Computed values

With PBE, we obtain for the neutral v_{Zn} defect in rhombohedral ordered Cd0.5Zn0.5Te (No. 160) (28-atom cell) (remark: doubtful) a net spin moment of the cell of 0.199 μB and a largest spin moment on one atom of 0.022 μB.

Calculations on a (100)-oriented surface of monoclinic NbAsP (No. 12) (4.0 Å film) with PET-OMat-S+D3(BJ) (machine-learned potential) yield a surface energy of 1.7 J/m².

With LDA, we obtain for the neutral Sb_{Al} defect (next to 1 As and 3 Sb) in trigonal Al8P3As2Sb3 (No. 156) (48-atom cell, from the pure elements) a formation energy of 2.0 eV.

Calculations on a (11-20)-oriented surface of hexagonal WCo (No. 187) (6.7 Å film) with RPBE yield a net magnetic moment of 0.3 μB per atom.

With PW91, we obtain for tetragonal ordered Cd0.5Zn0.5O (No. 123) a volume of 12 Å³ per atom.

With PBE, we obtain for the (10-10) surface of TiTaAlC (P-3m1) (10.7 Å film) a surface energy of 2.8 J/m².

With r²SCAN, we obtain for tetragonal Hf3Ge2 (No. 127) a lattice constant a of 7.115 Å and a lattice constant c of 3.702 Å. In experiments on Hf3Ge2 (P4/mbm), a = 7.06, c = 3.72 Å (U3Si2 type).

With PBEsol, we obtain for trigonal Mn3PtNi2Sb3 (No. 156) a lattice constant a of 4.182 Å and a lattice constant c of 10.33 Å.